* dissociation of adsorbed HCOO into adsorbed HCO and O on Ru(101̄1): harmonic transition-state theory on r2SCAN+rVV10//rev-vdW-DF2 (remark: the same calculation in rev-vdW-DF2 missed its lab check on barriers) lg(k_fwd/s⁻¹) at 200 °C 5.0, lg(k_fwd/s⁻¹) at 300 °C 6.3, lg(k_fwd/s⁻¹) at 400 °C 7.2, log10 of the reverse rate coefficient in s⁻¹ per surface site at 300 °C, for unit coverages of the reacting species -0.2
* dissociation of adsorbed CH₃C(CH)N into adsorbed CH₃C(C)N and H on Mo(321): harmonic transition-state theory on optB88-vdW//rev-vdW-DF2 (remark: the same calculation in rev-vdW-DF2 missed its lab check on barriers) lg(k_fwd/s⁻¹) at 200 °C 4.7, lg(k_fwd/s⁻¹) at 300 °C 6.2, lg(k_fwd/s⁻¹) at 400 °C 7.2, log10 of the reverse rate coefficient in s⁻¹ per surface site at 300 °C, for unit coverages of the reacting species 3.5
* SiCl₂I* ⟶ SiClI* + Cl* at the Si-terminated (011) facet of RhSi (MnP structure type, lattice constants b < a < c): harmonic transition-state theory on rev-vdW-DF2 (remark: this method missed its lab check on barriers; the saddle has no imaginary mode on a rigid slab) lg(k_fwd/s⁻¹) at 200 °C 12.3, lg(k_fwd/s⁻¹) at 300 °C 12.3, lg(k_fwd/s⁻¹) at 400 °C 12.3, log10 of the reverse rate coefficient in s⁻¹ per surface site at 300 °C, for unit coverages of the reacting species 6.6
* CH₃N(C)CH₂CH₂NC* dissociation to CH₃N(C)CH₂CHNC* + H* on the CoAl(110) surface exposing both Al and Co: harmonic transition-state theory on optB88-vdW//rev-vdW-DF2 (remark: the same calculation in rev-vdW-DF2 missed its lab check on barriers) lg(k_fwd/s⁻¹) at 200 °C 0.3, lg(k_fwd/s⁻¹) at 300 °C 2.6, lg(k_fwd/s⁻¹) at 400 °C 4.2, log10 of the reverse rate coefficient in s⁻¹ per surface site at 300 °C, for unit coverages of the reacting species 2.4
* the reaction CHCOH* → CCOH* + H* on Ir(211): harmonic transition-state theory on RPBE//rev-vdW-DF2 lg(k_fwd/s⁻¹) at 200 °C 8.5, lg(k_fwd/s⁻¹) at 300 °C 9.4, lg(k_fwd/s⁻¹) at 400 °C 10.0, log10 of the reverse rate coefficient in s⁻¹ per surface site at 300 °C, for unit coverages of the reacting species 5.7, base-10 logarithm of the reactive sticking coefficient at 300 °C 0.0
* splitting of CH₃C(CH)NC* into CH₃CCH* + CN* on the mixed cobalt/silicon-terminated CoSi(100) surface: harmonic transition-state theory on r2SCAN+rVV10//rev-vdW-DF2 (remark: the same calculation in rev-vdW-DF2 missed its lab check on barriers; the slab's lower magnetic state isn't used) lg(k_fwd/s⁻¹) at 200 °C 3.5, lg(k_fwd/s⁻¹) at 300 °C 5.1, lg(k_fwd/s⁻¹) at 400 °C 6.3, log10 of the reverse rate coefficient in s⁻¹ per surface site at 300 °C, for unit coverages of the reacting species 7.6
* splitting of Al(C₂H₅)Br* into AlBr* and C₂H₅* on the Al₃Ta(110) surface with aluminum as the outermost layer: harmonic transition-state theory on r2SCAN+rVV10//rev-vdW-DF2 (remark: the same calculation in rev-vdW-DF2 missed its lab check on barriers; the saddle has no imaginary mode on a rigid slab) lg(k_fwd/s⁻¹) at 200 °C 2.6, lg(k_fwd/s⁻¹) at 300 °C 4.3, lg(k_fwd/s⁻¹) at 400 °C 5.4
* surface reaction AlH₃F(ads) + TiF₃(ads) → TiHF₃(ads) + AlH₂F(ads) on Al-terminated Al₃Ti(110): harmonic transition-state theory on optB88-vdW//rev-vdW-DF2 (remark: the same calculation in rev-vdW-DF2 missed its lab check on barriers) log10 of the forward rate constant in s⁻¹ at 200 °C, per site at unit coverages 9.7, log10 of the forward rate constant in s⁻¹ at 300 °C, per site at unit coverages 10.2, log10 of the forward rate constant in s⁻¹ at 400 °C, per site at unit coverages 10.6, log10 of the reverse rate coefficient in s⁻¹ per surface site at 300 °C, for unit coverages of the reacting species 5.1